First-principles data

| formula | symmetry | system | method | remark | result |
|---|---|---|---|---|---|
| C26H8Br2F14N2O4 | P-1 | - | HSE06+D3 | doubtful: two programs disagree under rVV10 | electron effective mass 3.62 mₑ |
| InCo6Fe5 | Immm | -0.8% biaxial strain in the (001) plane | DFT-PBEsol | - | average DOS within approximately ±0.4 eV of the Fermi level 0.830 states/eV per atom; near-EF spin polarization -58.68 %; maximum local spin moment 2.789 μ_B; strain energy per atom 1.770 meV/atom; average in-plane stress (tensile positive) -3.171 GPa |